Simulation summary

We ran MS-B86bl on a film with its surfaces parallel to the (110) planes of AuCa2Pd (around 10 angstroms thick, outermost calcium swapped out for barium) and found that its WF is 1.72 eV. When substitutional Pt on the Ag site in monoclinic Ag4Zn (space group C2/m, no. 12) (1 out of 24) is calculated with WC (remark: doubtful: it includes the strain energy of another functional's geometry), the ΔE_sub is -0.37 eV.